* MnInCd (space group Pmmm): DFT-HSE06 electronic DOS in a window of about ±0.4 eV centered on the Fermi energy 0.367 states/eV per atom, largest atomic spin magnetic moment 4.292 μB
* FeB-type TiSi (space group Pnma), +1% biaxial strain in the (001) plane: r2SCAN+D3(BJ) electronic DOS in a window of about ±0.2 eV centered on the Fermi energy 0.268 states/eV per atom, energy relative to the unstrained structure 3.007 meV per atom, average of the two in-plane principal stresses (tension taken as positive) 3.328 GPa
* VWPt2 (space group Cmmm): HISS+SOC average volume per atom 14.4 Å^3/atom
* InO₄W (space group Cmmm): PET-MAD-S 1.6 (machine-learned potential) (remark: without LO-TO splitting) highest phonon wavenumber at q = 0 (without LO–TO splitting) 867 cm-1
* NbW₃ (space group Immm), pressurized to 8 GPa: DFT-r2SCAN unit cell dimension a 3.165 Å, cell parameter along the b axis 4.481 Å, lattice parameter c 8.969 Å, volumetric mass density 16.83 g/cc, mean nearest-neighbor separation 2.731 Å
* As₂AuCs₄Cu (space group C2/m), pressurized to 2 GPa: DFT-PBEsol (remark: doubtful) mean electronic dielectric constant ε∞ 8.341, orientationally averaged refractive index in the long-wavelength limit 2.888
* Hg₄Se₃Te (space group Amm2): DFT (LDA) bulk modulus B 54 GPa
* C₆Si₅Ti (space group P3m1): GFN1-xTB (tight binding) lowest zone-centre optic mode frequency (negative when imaginary) 90.29 cm-1
* CrF₅Li₂O (space group Cm): DFT-PBEsol bulk modulus B 41 GPa
* AgCuInSc (space group F4̄3m): LDA (VWN) electronic DOS in a window of about ±0.2 eV centered on the Fermi energy 0.395 states/eV per atom, mean magnitude of the group velocity on the Fermi surface 5.953 10⁵ m/s
* AuF₆Rb (space group R3̄m): CAM-B3LYP theoretical E_gap 8.00 eV
* CdZnHg2STe3 (space group Amm2), -0.8% biaxial strain in the (001) plane: DFT-HSE06 theoretical E_gap 0.66 eV
* Ba₃La₄Se₉ (space group R3): DFT-PBEsol average electron effective mass 1.05 m_e
* MoNbP₃Ti (space group R3): r2SCAN+SOC electronic DOS in a window of about ±0.2 eV centered on the Fermi energy 0.174 states/eV per atom
* F₆O₂Rh (space group P1̄), pressurized to 8 GPa: r2SCAN+D3(BJ) largest atomic spin magnetic moment 1.202 μB
* strontium orthogermanate (Sr₂GeO₄) (space group I4/mmm): PBEsol+D3(BJ)-ATM static relative permittivity 15.8
* CoRu₂ (space group P6̄2m): r2SCAN+rVV10 electronic DOS in a window of about ±0.2 eV centered on the Fermi energy 1.148 states/eV per atom
* magnesium boron nitride (Mg₃BN₃) (space group P6₃/mmc), +1% biaxial strain in (112̄0), no Poisson relaxation: DFT-HSE06 theoretical E_gap 2.58 eV
* IrRhPt10 (space group I4/mmm): DFT-HSE06 average volume per atom 14.9 Å^3/atom
* NZr₃ (space group P6₃22): DFT-r2SCAN electronic DOS in a window of about ±0.4 eV centered on the Fermi energy 0.634 states/eV per atom, highest Γ-point phonon frequency of the simulation cell 492.5 cm-1
* C₅Sc₈Si (space group I4̄): DFT-r2SCAN volumetric mass density 3.516 g/cc, mean nearest-neighbor separation 2.271 Å, unit cell dimension a 7.471 Å, lattice parameter c 7.578 Å, mean bond length at the C site for 4-fold coordination 2.286 Å, mean bond length at the Si site for 4-fold coordination 2.508 Å
* Pt2CoAl (space group P4/mmm): DFT-HSE06 net spin moment 0.53 Bohr magnetons per atom
* B3P2Sb (space group P3m1), +1.5% biaxial strain in the (0001) plane: DFT-r2SCAN average volume per atom 14.1 Å^3/atom
* ScYZn₄ (space group C2/m): PET-OMat-S (machine-learned potential) shear modulus (VRH average) 32.75 GPa, E_Hill 84.24 GPa, ν (Hill average) 0.286, isotropic aggregate VP 4.314 km s⁻¹, transverse acoustic velocity vT in polycrystalline form 2.361 km s⁻¹, ΘD (elastic) 295.7 K
* CoGaOsTi (space group F4̄3m): HSEsol lowest zone-centre optic mode frequency (negative when imaginary) 224.1 cm-1
* CNb₂ (space group P3̄m1): DFT-PBEsol electronic DOS in a window of about ±0.4 eV centered on the Fermi energy 0.523 states/eV per atom, highest Γ-point phonon frequency of the simulation cell 648.9 cm-1
* MgO₄Zn₃ (space group P4̄m2), +1% (001) biaxial strain: vdW-DF2 energy relative to the unstrained structure 0.802 meV per atom, average of the two in-plane principal stresses (tension taken as positive) 1.057 GPa
* Ga8P5Sb3 (space group Pm): DFT-PBEsol E_form -0.24 eV per atom
* Ca2La2Zn (space group Cmcm): DFT-r2SCAN volumetric mass density 4.133 g/cc, mean nearest-neighbor separation 3.277 Å, unit cell dimension a 5.416 Å, cell parameter along the b axis 23.96 Å, lattice parameter c 5.243 Å, mean bond length at the Ca site for 12-fold coordination 3.710 Å
* MgZnSi (space group F-43m): GAM lowest zone-centre optic mode frequency (negative when imaginary) 235.0 cm-1
* Cs₂SiZn (space group Cmcm): DFT-HSE06 E_form 0.00 eV per atom
* ReB2 (space group R-3m), +1.6% biaxial strain in the (10-10) plane: rev-vdW-DF2 electronic DOS in a window of about ±0.2 eV centered on the Fermi energy 0.297 states/eV per atom, energy relative to the unstrained structure 9.033 meV per atom, average of the two in-plane principal stresses (tension taken as positive) 9.437 GPa